compound & case & theory & remark & E − E(N on surface) [eV] \\
\hline
subsurface interstitial N under the Ru(10-10) surface & the most weakly bound atom of an adsorbed layer of 10.1 N atoms/nm² (7 per cell), with the others left on the surface, most stable site up to 2.15 Å deep & rev-vdW-DF2 & this method missed its lab check on pure metals; metastable, as a structure with another adatom moved lies lower; reference state: metastable, as a structure with two adatoms bonded lies lower & 0.50 \\